With DFT (LDA), we obtain for a (100) film of PtSi (approximately 8 Å thick) an average DOS within approximately ±0.2 eV of the Fermi level of 0.358 states/eV per atom.
Calculations on the (001) surface of NbCuTe2 (space group P21/m) (6.9 Å film) with r2SCAN+SOC yield an average DOS within approximately ±0.2 eV of the Fermi level of 0.241 states/eV per atom.
Calculations on the (10-10) surface of Zr3Co2Cu3 (space group P-62m, hexagonal) (thickness t = 11.3 Å) with DFT-r2SCAN yield an average DOS within approximately ±0.2 eV of the Fermi level of 0.740 states/eV per atom.
Calculations on the (1 1 0) surface of Fe2CoPtNi2 (space group P4mm, tetragonal) (thickness t = 3.6 Å) with HISS yield an average DOS within approximately ±0.2 eV of the Fermi level of 0.248 states/eV per atom, a spin polarization ratio near the Fermi energy of -12.07 % and a largest atomic spin magnetic moment of 3.385 μB.
With HISS, we obtain for the (1 1 0) surface of MoCo2Al (space group P4/mmm, tetragonal) (thickness t = 3.8 Å) an average DOS within approximately ±0.2 eV of the Fermi level of 0.533 states/eV per atom.
With DFT-HSE06, we obtain for CoPtNi3Al3 (space group P4mm, tetragonal) an average DOS within approximately ±0.2 eV of the Fermi level of 0.337 states/eV per atom.
Calculations on the (10-10) surface of Sr2Ni3 (space group P-3m1, trigonal) (thickness t = 10.5 Å) with DFT-r2SCAN (remark: doubtful: the cells may be in different spin or electronic states, so their differences needn't come from the stated change) yield an average DOS within approximately ±0.2 eV of the Fermi level of 1.134 states/eV per atom.
With r2SCAN+SOC, we obtain for the (1 1 0) surface of MgScAu2 (space group Fm-3m, cubic) (thickness t = 9.3 Å) an average DOS within approximately ±0.2 eV of the Fermi level of 0.565 states/eV per atom.
Calculations on the (11-20) surface of Hf2ZrC2N (space group P3m1) (4.9 Å film) with DFT-PBEsol yield an average DOS within approximately ±0.2 eV of the Fermi level of 0.457 states/eV per atom.
With DFT-PBEsol, we obtain for the (1 0 1) surface of MnRu5Ga4 (space group P4/mmm, tetragonal) (thickness t = 11.7 Å) an average DOS within approximately ±0.2 eV of the Fermi level of 0.831 states/eV per atom, a spin polarization ratio near the Fermi energy of 15.93 % and a largest atomic spin magnetic moment of 2.821 μB.
With DFT-r2SCAN, we obtain for the (1 0 0) surface of Ta2MoGa2 (space group P4/mbm, tetragonal) (thickness t = 13.4 Å) an average DOS within approximately ±0.2 eV of the Fermi level of 0.556 states/eV per atom.
With AM05, we obtain for the (1 0 0) surface of Sc2Zn2Al (space group P4/mbm, tetragonal) (thickness t = 6.7 Å) (remark: doubtful) an average DOS within approximately ±0.2 eV of the Fermi level of 0.983 states/eV per atom.
With r2SCAN+rVV10, we obtain for the (1 1 0) surface of Fe4Pt (space group I4/m, tetragonal) (thickness t = 4.6 Å) an average DOS within approximately ±0.2 eV of the Fermi level of 1.001 states/eV per atom, a spin polarization ratio near the Fermi energy of -68.97 % and a largest atomic spin magnetic moment of 3.256 μB.
With DFT-HSE06, we obtain for a (001) film of Ta10Nb (parent-cubic {510} orientation, thickness of about 7 Å, with replacement of the outermost tantalum by titanium) an average DOS within approximately ±0.2 eV of the Fermi level of 0.858 states/eV per atom.
Calculations on the (10-11) surface of Ta4Mo (space group R-3m, rhombohedral) (thickness t = 11.5 Å) with DFT (LDA) yield an average DOS within approximately ±0.2 eV of the Fermi level of 1.034 states/eV per atom.
Calculations on the (3 1 1) surface of fluorite-type PtSn2 (thickness t = 9.7 Å) with DFT (LDA) yield an average DOS within approximately ±0.2 eV of the Fermi level of 0.426 states/eV per atom.